NO overlayer on Mo(321), simulation cell of 1.11 nm² in the surface plane; optB88-vdW//rev-vdW-DF2 (remark: the surface itself rearranges); ΔE$_{ads}$ per adsorbate (mean, 11.7 nm^-2, negative = exothermic) -3.26 eV
C$_{6}$H$_{6}$ overlayer on Ru(10-15), simulation cell of 1.69 nm² in the surface plane; optB88-vdW//rev-vdW-DF2 (remark: not checked against measurements; a forced packing, past saturation); ΔE$_{ads}$ per adsorbate (mean, 3.0 nm^-2, negative = exothermic) -1.54 eV